Calculated properties

| Formula | Space group | Method | Result | expt. |
|---|---|---|---|---|
| TaAcRa2O6 | I4/m | r2SCAN | volumetric mass density 9.15 g/cm^3; formation energy with respect to competing phases -16 meV/atom; energy of cohesion 6.41 eV per atom | - |
| VPH4Cl3 | P63mc | r2SCAN | volumetric mass density 2.14 g/cm^3; formation energy with respect to competing phases -4 meV/atom; energy of cohesion 3.14 eV per atom | - |
| B2 NaH | - | r2SCAN | volumetric mass density 1.58 g/cm^3; formation energy with respect to competing phases 156 meV/atom; energy of cohesion 1.84 eV per atom | NaH (Fm-3m): cohesive energy = 91.8 kcal/mol (298 K); NaH (rock salt, Fm-3m): density = 1.36 g/cm³ (X-ray density) |
| Ni8Mg | I4/mmm | r2SCAN | volumetric mass density 8.25 g/cm^3; formation energy with respect to competing phases 59 meV/atom; energy of cohesion 4.32 eV per atom; D(EF) 1.03 per eV per atom | - |
| SnSi2Br4 | P-3m1 | r²SCAN+rVV10 | volumetric mass density 3.96 g/cm^3; formation energy with respect to competing phases 85 meV/atom; energy of cohesion 3.31 eV per atom | - |
| La4CoCd | F-43m | r2SCAN | volumetric mass density 6.94 g/cm^3; formation energy with respect to competing phases 0 meV/atom; energy of cohesion 3.74 eV per atom; D(EF) 0.79 per eV per atom | - |
| TlSiTe2 | Pbam | r2SCAN | volumetric mass density 5.81 g/cm^3; energy of cohesion 3.03 eV per atom | - |
| Cu5NiLi3Ge3 | P-6m2 | r2SCAN | volumetric mass density 6.58 g/cm^3; formation energy with respect to competing phases 54 meV/atom; energy of cohesion 3.53 eV per atom; D(EF) 0.27 per eV per atom | - |